First-principles data

orthorhombic Gd$_2$W$_2$O$_9$ (Pbcn) | r2SCAN | largest spin moment within a sphere 6.83 μB | best other order less best altermagnet 0.0 meV per magnetic atom